First-principles data

With DFT-r2SCAN, we obtain for the point defect Ti_Al in cubic aluminum arsenide (q = +1) a Ti displacement from the ideal lattice site of 0.01 angstrom.

Calculations on the point defect Ti_In in bixbyite indium oxide (Ia-3) (C2 site of the In sublattice, net charge +1) with DFT-r2SCAN yield a Ti displacement from the ideal lattice site of 0.03 angstrom.

With DFT-r2SCAN, we obtain for Ti on Ga's site in zinc-blende GaP (F-43m) (charge +1) a Ti displacement from the ideal lattice site of 0.00 angstrom.

Calculations on the point defect Ti_C in 3C-silicon carbide (F-43m) (charge state +2, Ti relaxed off-center, resembling an interstitial–vacancy pair) with DFT-r2SCAN yield a Ti displacement from the ideal lattice site of 1.43 angstrom.